With r2SCAN, we obtain for ScTi<sub>3</sub>In<sub>3</sub> [P6<sub>3</sub>/m] (remark: metallic, and in good metals electrons carry most of the heat) a Pugh's ductility index (B/G) of 2.25, a longitudinal sound velocity of 4.67 km s⁻¹, a S-wave velocity V<sub>S</sub> of 2.47 km s⁻¹, a Debye sound velocity v<sub>D</sub> of 2.76 km s⁻¹, a θ<sub>Debye</sub> of 302 K and a lower limit of lattice thermal conductivity of 0.72 W/m·K.
Calculations on Tl<sub>2</sub>InSn<sub>2</sub>Cl<sub>7</sub> [Imm2] with r2SCAN+rVV10 yield a mean net atomic charge of Tl from Bader analysis of 0.72 e, a mean net atomic charge of In from Bader analysis of 0.83 e, a mean net atomic charge of Sn from Bader analysis of 1.30 e and a mean net atomic charge of Cl from Bader analysis of -0.70 e.